Calculated properties

Calculations on the etch step *AlF + *N + HF(g) + H2O(g) → *AlF-F + *N-H + H2O(g), where F is shared with Al (HF splitting its H-F bond over AlF and N, with H2O as the proton's relay) on AlN(10-10), with one F on each top Al and one H on each top N (0.93 nm² cell) with r2SCAN+rVV10 yield a length of the new Al-F bond in the product of 1.91 Å and a length of the new N-H bond in the product of 1.03 Å.